Within r2SCAN+rVV10, the reaction Al-N + NH3 → Al-NH2 + H-N of one molecule with one Al-N bond in amorphous AlN (at one 2.06 Å bond picked for a low transition state, with the attacked Al bonded to 5 N, and the leaving N to 4 Al at angles of 99°, 116° and 137° to the bond) (remark: this method missed its lab check on reaction energies; a learned potential made the glass; other bonds change too; the search is unsure in glasses with a metal) is found to have a ΔGr (T = 25 °C, pi = 1 bar for every gas) of 0.91 eV, a ΔGr (T = 400 °C, pi = 1 bar for every gas) of 1.58 eV and a ΔGr (T = 900 °C, pi = 1 bar for every gas) of 2.44 eV. Within r2SCAN+rVV10, the reaction Si-CH3 + NH3 → Si-NH2 + CH4 of one molecule with one Si-CH3 bond in hydrogenated a-SiCN containing 39 atom % H (Si₃₆N₂₂C₂₈H₅₄ supercell) (attack on Si bonded to 2 N and 2 C, cleaving one 1.85 Å bond to C that carries 3 H and 1 Si, at 108°, 110° and 114° to that bond, site chosen for low product energy) (remark: this method missed its lab check on reaction energies; the glass is a bond-switching model) is found to have a reaction free energy (25 °C, 1 bar of each gas, by-product in the gas phase) of -1.03 eV, a reaction free energy (400 °C, 1 bar of each gas, by-product in the gas phase) of -1.02 eV and a reaction free energy (900 °C, 1 bar of each gas, by-product in the gas phase) of -1.02 eV. Within r2SCAN+rVV10, the reaction Si-O + HF → Si-F + H-O of one molecule with one Si-O bond in MgSiO₃ in the amorphous state (local environment of one typical 1.61 Å bond: 4 O around the attacked Si, 2 Si and 1 Mg around the leaving O, whose remaining bonds make 126° and 130° with that bond) (remark: this method missed its lab check on reaction energies; a learned potential made the glass; other bonds change too; the search is unsure in glasses with a metal; the attacked bond doesn't fully break) is found to have a ΔGr (T = 25 °C, pi = 1 bar for every gas) of 0.56 eV, a ΔGr (T = 400 °C, pi = 1 bar for every gas) of 1.14 eV and a ΔGr (T = 900 °C, pi = 1 bar for every gas) of 1.90 eV. Within r2SCAN+rVV10, the reaction Si-O + HBr → Si-Br + H-O of one molecule with one Si-O bond in Si₂N₂O in the amorphous state (local geometry of one site picked for low-energy transition and final states: 1.63 Å bond from the attacked Si (3 O and 1 N ligands) to the leaving O (bound to 2 Si, 120° apart)) (remark: this method missed its lab check on reaction energies; a learned potential made the glass; the attacked bond doesn't fully break) is found to have a ΔGr (T = 25 °C, pi = 1 bar for every gas) of 0.46 eV, a ΔGr (T = 400 °C, pi = 1 bar for every gas) of 1.07 eV and a ΔGr (T = 900 °C, pi = 1 bar for every gas) of 1.86 eV. Within r2SCAN+rVV10, the reaction Al-O + NH3 → Al-NH2 + H-O of one molecule with one Al-O bond in HfAl₂O₅ in the amorphous state (breaking one 1.8 Å bond, chosen for its low saddle-point energy, between an attacked Al with 4 O ligands and a leaving O linking 3 Al at 120° and 131° to the bond) (remark: this method missed its lab check on reaction energies; a learned potential made the glass; other bonds change too; the search is unsure in glasses with a metal; includes a lasting rearrangement of the glass) is found to have a ΔGr (T = 25 °C, pi = 1 bar for every gas) of 0.49 eV, a ΔGr (T = 400 °C, pi = 1 bar for every gas) of 1.15 eV and a ΔGr (T = 900 °C, pi = 1 bar for every gas) of 1.99 eV. Within r2SCAN+rVV10, the reaction B-O + HCl → B-Cl + H-O of one molecule with one B-O bond in BPSG (Si₂₈B₆P₄O₇₅ model, Si:B:P = 14:3:2) (attack on B in one BO3 unit, breaking a representative 1.35 Å bond to the O that bridges 1 B and 1 Si at 142°) (remark: this method missed its lab check on reaction energies; the glass is a bond-switching model) is found to have a ΔGr (T = 25 °C, pi = 1 bar for every gas) of 1.06 eV, a ΔGr (T = 400 °C, pi = 1 bar for every gas) of 1.63 eV and a ΔGr (T = 900 °C, pi = 1 bar for every gas) of 2.36 eV. The reaction Si-OH + NH3 → Si-NH2 + H2O of one molecule with one Si-OH bond in a-SiO₂ with OH:Si = 1:6 (Si₃₆O₇₅H₆ cell) (cleavage of one 1.61 Å bond chosen for a low-lying transition state, between an attacked Si bonded to 4 O and a leaving O bonded to 1 H and 1 Si with a bond angle of 131°) was studied in r2SCAN+rVV10 (remark: this method missed its lab check on reaction energies; the glass is a bond-switching model), where its reaction free energy (25 °C, 1 bar of each gas, by-product in the gas phase) equals 0.63 eV, its reaction free energy (400 °C, 1 bar of each gas, by-product in the gas phase) equals 0.60 eV and its reaction free energy (900 °C, 1 bar of each gas, by-product in the gas phase) equals 0.56 eV. Within r2SCAN+rVV10, the reaction Si-O + H2 → Si-H + H-O of one molecule with one Si-O bond in amorphous SiOCN with 11% H (modelled as Si40O40N18C10H14) (at one 1.62 Å bond picked as typical, with the attacked Si bonded to 3 O and 1 N, and the leaving O to 2 Si at an angle of 120° to the bond) (remark: this method missed its lab check on reaction energies; the glass is a bond-switching model; the attacked bond doesn't fully break) is found to have a ΔGr (T = 25 °C, pi = 1 bar for every gas) of 2.27 eV, a ΔGr (T = 400 °C, pi = 1 bar for every gas) of 2.76 eV and a ΔGr (T = 900 °C, pi = 1 bar for every gas) of 3.41 eV. The reaction Ga-O + HF → Ga-F + H-O of one molecule with one Ga-O bond in InGaZnO₄ in the amorphous state (single site chosen for a low-energy product: bond length 1.89 Å, Ga under attack bound to 5 O, departing O bound to 2 Ga and 1 Zn with angles of 96° and 149° to that bond) was studied in r2SCAN+rVV10 (remark: this method missed its lab check on reaction energies; a learned potential made the glass; other bonds change too; the search is unsure in glasses with a metal; the molecule falls apart with no barrier; the attacked bond doesn't fully break), where its ΔGr (T = 25 °C, pi = 1 bar for every gas) equals -0.98 eV, its ΔGr (T = 400 °C, pi = 1 bar for every gas) equals -0.38 eV and its ΔGr (T = 900 °C, pi = 1 bar for every gas) equals 0.39 eV. The reaction B-N + H2 → B-H + H-N of one molecule with one B-N bond in non-crystalline SiBCN with 8 atom % H (represented by Si₂₈B₂₄N₅₄C₈H₁₀) (at one 1.4 Å bond picked as typical, with the attacked B bonded to 2 N and 1 C, and the leaving N to 1 H, 1 B and 1 Si at angles of 120° and 123° to the bond) was studied in r2SCAN+rVV10 (remark: this method missed its lab check on reaction energies; the glass is a bond-switching model; this glass's gap and easiest reactions may be those of defects; the attacked bond doesn't fully break), where its ΔGr (T = 25 °C, pi = 1 bar for every gas) equals 1.24 eV, its ΔGr (T = 400 °C, pi = 1 bar for every gas) equals 1.74 eV and its ΔGr (T = 900 °C, pi = 1 bar for every gas) equals 2.43 eV. Within r2SCAN+rVV10, the reaction B-N + HF → B-F + H-N of one molecule with one B-N bond in sp²-bonded amorphous BN (at one 1.51 Å bond selected for low product energy, attacked B coordinated by 3 N, leaving N by 3 B, B–N–B angles of 105° and 135° to the breaking bond) (remark: this method missed its lab check on reaction energies; the glass is a bond-switching model; the molecule splits at another bond first) is found to have a ΔGr (T = 25 °C, pi = 1 bar for every gas) of -3.23 eV, a ΔGr (T = 400 °C, pi = 1 bar for every gas) of -2.66 eV and a ΔGr (T = 900 °C, pi = 1 bar for every gas) of -1.90 eV. Within r2SCAN+rVV10, the reaction P-O + H2 → P-H + H-O of one molecule with one P-O bond in P2O5-SiO2 glass with an atomic ratio Si:P of 8:1 (model composition Si₃₂P₄O₇₄) (at one 1.58 Å bond selected for low product energy, attacked P coordinated by 4 O, leaving O by 1 P and 1 Si, P–O–Si angle 147°) (remark: this method missed its lab check on reaction energies; the glass is a bond-switching model) is found to have a ΔGr (T = 25 °C, pi = 1 bar for every gas) of 0.42 eV, a ΔGr (T = 400 °C, pi = 1 bar for every gas) of 0.89 eV and a ΔGr (T = 900 °C, pi = 1 bar for every gas) of 1.51 eV. The reaction Zr-O + NH3 → Zr-NH2 + H-O of one molecule with one Zr-O bond in ZrO₂ in the amorphous state (scission of a representative 2.02 Å bond, with 7 O around the attacked zirconium and 3 Zr around the leaving oxygen, whose other bonds lie 107° and 145° from it) was studied in r2SCAN+rVV10 (remark: this method missed its lab check on reaction energies; a learned potential made the glass; other bonds change too; the search is unsure in glasses with a metal; the attacked bond doesn't fully break), where its ΔGr (T = 25 °C, pi = 1 bar for every gas) equals 2.34 eV, its ΔGr (T = 400 °C, pi = 1 bar for every gas) equals 3.02 eV and its ΔGr (T = 900 °C, pi = 1 bar for every gas) equals 3.89 eV. Within r2SCAN+rVV10, the reaction Hf-O + H2O → Hf-OH + H-O of one molecule with one Hf-O bond in Hf₂Si₂O₅N₂ in the amorphous state (breaking one 2.21 Å bond, chosen for its low saddle-point energy, between an attacked Hf with 6 O ligands and a leaving O linking 3 Hf at 99° and 137° to the bond) (remark: this method missed its lab check on reaction energies; a learned potential made the glass; other bonds change too; the search is unsure in glasses with a metal; the attacked bond doesn't fully break) is found to have a ΔGr (T = 25 °C, pi = 1 bar for every gas) of -1.32 eV, a ΔGr (T = 400 °C, pi = 1 bar for every gas) of -0.69 eV and a ΔGr (T = 900 °C, pi = 1 bar for every gas) of 0.09 eV. Within r2SCAN+rVV10, the reaction Si-Si + HF → Si-F + H-Si of one molecule with one Si-Si bond in hydrogenated a-Si containing 10 atomic percent hydrogen (represented by H₁₂Si₁₀₈) (at one 2.43 Å bond picked for a low product, with the attacked Si bonded to 4 Si, and the leaving Si to 4 Si at angles of 62°, 91° and 119° to the bond) (remark: this method missed its lab check on reaction energies; a learned potential made the glass; some cells of the glass have a lower form) is found to have a ΔGr (T = 25 °C, pi = 1 bar for every gas) of -1.86 eV, a ΔGr (T = 400 °C, pi = 1 bar for every gas) of -1.28 eV and a ΔGr (T = 900 °C, pi = 1 bar for every gas) of -0.55 eV. Within r2SCAN+rVV10, the reaction Si-C + H2O → Si-OH + H-C of one molecule with one Si-C bond in silicon oxycarbide (amorphous, 9 at% C, 0 at% H, model formula Si₄₂C₁₀O₆₄) (attack at Si with 2 O and 2 C nearest neighbors, breaking a typical 1.87 Å bond to C, which has 4 Si neighbors and bond angles of 101°, 105° and 127° with that bond) (remark: this method missed its lab check on reaction energies; the glass is a bond-switching model) is found to have a ΔGr (T = 25 °C, pi = 1 bar for every gas) of 1.92 eV, a ΔGr (T = 400 °C, pi = 1 bar for every gas) of 2.58 eV and a ΔGr (T = 900 °C, pi = 1 bar for every gas) of 3.43 eV. Within r2SCAN+rVV10, the reaction Si-N + HCl → Si-Cl + H-N of one molecule with one Si-N bond in Si₃N₄ in the amorphous state (breaking one 1.77 Å bond, chosen for its low saddle-point energy, between an attacked Si with 4 N ligands and a leaving N linking 3 Si at 108° and 123° to the bond) (remark: this method missed its lab check on reaction energies; a learned potential made the glass; the molecule splits at another bond first; the attacked bond doesn't fully break) is found to have a ΔGr (T = 25 °C, pi = 1 bar for every gas) of 2.02 eV, a ΔGr (T = 400 °C, pi = 1 bar for every gas) of 2.65 eV and a ΔGr (T = 900 °C, pi = 1 bar for every gas) of 3.46 eV. The reaction Si-H + H2S → Si-SH + H2 of one molecule with one Si-H bond in hydrogenated amorphous silicon nitride (SiN:H) with 20% H (modelled as Si44N62H26) (at one 1.48 Å bond picked for a low product, with the attacked Si bonded to 1 H and 3 N, and the leaving H to 1 Si) was studied in r2SCAN+rVV10 (remark: this method missed its lab check on reaction energies; the glass is a bond-switching model), where its reaction free energy (25 °C, 1 bar of each gas, by-product in the gas phase) equals -0.89 eV, its reaction free energy (400 °C, 1 bar of each gas, by-product in the gas phase) equals -0.77 eV and its reaction free energy (900 °C, 1 bar of each gas, by-product in the gas phase) equals -0.67 eV. The reaction Ti-O + NH3 → Ti-NH2 + H-O of one molecule with one Ti-O bond in TiO₂ in the amorphous state (scission of a representative 1.92 Å bond, with 6 O around the attacked titanium and 3 Ti around the leaving oxygen, whose other bonds lie 97° and 155° from it) was studied in r2SCAN+rVV10 (remark: this method missed its lab check on reaction energies; a learned potential made the glass; other bonds change too; the search is unsure in glasses with a metal; the attacked bond doesn't fully break), where its ΔGr (T = 25 °C, pi = 1 bar for every gas) equals 1.72 eV, its ΔGr (T = 400 °C, pi = 1 bar for every gas) equals 2.38 eV and its ΔGr (T = 900 °C, pi = 1 bar for every gas) equals 3.22 eV. Within r2SCAN+rVV10, the reaction Ta-O + HF → Ta-F + H-O of one molecule with one Ta-O bond in Ta₂O₅ in the amorphous state (breaking one 2.01 Å bond, chosen for its low saddle-point energy, between an attacked Ta with 5 O ligands and a leaving O linking 3 Ta at 100° and 141° to the bond) (remark: this method missed its lab check on reaction energies; a learned potential made the glass; the search is unsure in glasses with a metal; the attacked bond doesn't fully break) is found to have a ΔGr (T = 25 °C, pi = 1 bar for every gas) of -0.15 eV, a ΔGr (T = 400 °C, pi = 1 bar for every gas) of 0.42 eV and a ΔGr (T = 900 °C, pi = 1 bar for every gas) of 1.16 eV. The reaction La-O + HF → La-F + H-O of one molecule with one La-O bond in La₂O₃ in the amorphous state (attack at the La of one LaO7 unit, on a typical 2.48 Å bond whose leaving O is shared by 4 La at 93°, 98° and 103° to it) was studied in r2SCAN+rVV10 (remark: this method missed its lab check on reaction energies; a learned potential made the glass; other bonds change too; the search is unsure in glasses with a metal; the molecule falls apart with no barrier; the attacked bond doesn't fully break), where its ΔGr (T = 25 °C, pi = 1 bar for every gas) equals -0.90 eV, its ΔGr (T = 400 °C, pi = 1 bar for every gas) equals -0.28 eV and its ΔGr (T = 900 °C, pi = 1 bar for every gas) equals 0.51 eV. The reaction Ti-O + H2O → Ti-OH + H-O of one molecule with one Ti-O bond in amorphous SrTiO3 (at one 1.78 Å bond picked as typical, with the attacked Ti bonded to 4 O, and the leaving O to 1 Ti and 3 Sr at angles of 99°, 108° and 133° to the bond) was studied in r2SCAN+rVV10 (remark: this method missed its lab check on reaction energies; a learned potential made the glass; other bonds change too; the search is unsure in glasses with a metal; the attacked bond doesn't fully break), where its ΔGr (T = 25 °C, pi = 1 bar for every gas) equals 0.37 eV, its ΔGr (T = 400 °C, pi = 1 bar for every gas) equals 1.01 eV and its ΔGr (T = 900 °C, pi = 1 bar for every gas) equals 1.82 eV. The reaction Hf-O + HCl → Hf-Cl + H-O of one molecule with one Hf-O bond in HfSiO₄ in the amorphous state (cleavage of one 1.99 Å bond chosen for a low-lying transition state, between an attacked Hf bonded to 5 O and a leaving O bonded to 1 Si and 1 Hf with a bond angle of 109°) was studied in r2SCAN+rVV10 (remark: this method missed its lab check on reaction energies; a learned potential made the glass; other bonds change too; the search is unsure in glasses with a metal; the attacked bond doesn't fully break), where its ΔGr (T = 25 °C, pi = 1 bar for every gas) equals -0.25 eV, its ΔGr (T = 400 °C, pi = 1 bar for every gas) equals 0.32 eV and its ΔGr (T = 900 °C, pi = 1 bar for every gas) equals 1.05 eV. Within r2SCAN+rVV10, the reaction Hf-O + HF → Hf-F + H-O of one molecule with one Hf-O bond in amorphous HfO2 (at one 1.92 Å bond picked for a low transition state and for a low product, with the attacked Hf bonded to 7 O, and the leaving O to 2 Hf at an angle of 113° to the bond) (remark: this method missed its lab check on reaction energies; a learned potential made the glass; other bonds change too; the search is unsure in glasses with a metal; the molecule falls apart with no barrier; the attacked bond doesn't fully break) is found to have a ΔGr (T = 25 °C, pi = 1 bar for every gas) of -1.21 eV, a ΔGr (T = 400 °C, pi = 1 bar for every gas) of -0.64 eV and a ΔGr (T = 900 °C, pi = 1 bar for every gas) of 0.10 eV.